L12 Al3Ce(1 1 1) surface, film thickness 14.9 Å by GGA-PBEsol (remark: doubtful) → N(E) within ~0.2 eV of E_F 1.593 states/eV per atom